Q: What does MACE-MPA-0 (machine-learned potential) give for Fe2Co3Pd3 (Fmmm)?
A: The lowest optical phonon at the zone centre (negative if imaginary) is 60.13 cm⁻¹.

Q: What does r2SCAN give for TaN (P6_3mc)?
A: The lowest optical phonon at the zone centre (negative if imaginary) is 87.36 cm⁻¹.

Q: What does SevenNet-0 (machine-learned potential) give for NbSi7C8 (P3m1)?
A: The lowest optical phonon at the zone centre (negative if imaginary) is 68.40 cm⁻¹.

Q: What does PET-OMat-S+D3(BJ) (machine-learned potential) give for LiCaSb (P4/nmm)?
A: The lowest optical phonon at the zone centre (negative if imaginary) is 81.79 cm⁻¹.

Task: estimate the PBEsol result for a sheet of TaSe2 (+1.5% uniaxial strain along a shortest lattice vector, other dimensions held).
Answer: lowest optical phonon at the zone centre (negative if imaginary) 133.4 cm⁻¹

Q: What does PET-MAD-S 1.6 (machine-learned potential) give for rock-salt NbC (Fm-3m) (+1.6% biaxial strain in the (001) plane)?
A: The lowest optical phonon at the zone centre (negative if imaginary) is 381.3 cm⁻¹.

Q: What does PBEsol give for Ca3AsBr3 (Pm-3m)?
A: The lowest optical phonon at the zone centre (negative if imaginary) is 38.69 cm⁻¹, the mean electronic relative permittivity is 5.297, the long-wavelength refractive index (mean over directions) is 2.302 and the birefringence (extraordinary less ordinary index) is 0.000.

Task: estimate the PBE result for LaAgSeTe (P21/c).
Answer: lowest optical phonon at the zone centre (negative if imaginary) 40.05 cm⁻¹

Task: estimate the SevenNet-0 (machine-learned potential) result for cubic ZrO2 (Fm-3m) (at 6 GPa).
Answer: lowest optical phonon at the zone centre (negative if imaginary) 227.3 cm⁻¹

Q: What does SevenNet-l3i5 (machine-learned potential) give for Hg5Se2Te3 (R3m) (+3% biaxial strain in the (001) plane)?
A: The lowest optical phonon at the zone centre (negative if imaginary) is 15.64 cm⁻¹.

Experiment gives SiO2 (P3221) an electronic permittivity of 2.4 (α-quartz), a refractive index of 1.543 (quartz, single crystal, at 755 nm) and a size of the birefringence of 0.009 (quartz, amethyst quartz).
Q: What does PBEsol give for alpha-quartz SiO2 (P3_221)?
A: The lowest optical phonon at the zone centre (negative if imaginary) is 121.5 cm⁻¹, the mean electronic relative permittivity is 2.481, the long-wavelength refractive index (mean over directions) is 1.575 and the birefringence (extraordinary less ordinary index) is 0.010.

Q: What does PBEsol give for ReRu2Si (Fm-3m)?
A: The lowest optical phonon at the zone centre (negative if imaginary) is -47.86 cm⁻¹.

Task: estimate the MACE-MPA-0 (machine-learned potential) result for MnCrAl2 (Fm-3m).
Answer: lowest optical phonon at the zone centre (negative if imaginary) 145.0 cm⁻¹

Q: What does PBEsol give for InGaSb2 (P3m1) (at 4.5 GPa)?
A: The lowest optical phonon at the zone centre (negative if imaginary) is 15.64 cm⁻¹.

Task: estimate the PET-OMat-S (machine-learned potential) result for TaTi2RuSi4 (Pmmm).
Answer: lowest optical phonon at the zone centre (negative if imaginary) -148.8 cm⁻¹

Q: What does PBEsol give for GaAlBi2 (P-4m2)?
A: The lowest optical phonon at the zone centre (negative if imaginary) is 33.75 cm⁻¹.